DFT results

(110) tetragonal Fe4 Ni1 surface [I4/m, #87], 8.8 Å film by GGA-PBEsol -> net moment 2.32 μB per atom
rhombohedral ordered InP₀.₄As₀.₆ [R3m, #160] by GGA-PBEsol -> energy of formation -0.19 eV per atom